First-principles data

Compound	Space group	Method	Remark	Energy relative to the composition-weighted average of Cd3SSeTe and Hg3SSeTe in their Imm2 forms [meV per atom]
monoclinic Cd2HgSSeTe	No. 5	DFT-LDA	doubtful: it includes the strain energy of another functional's geometry	-5.966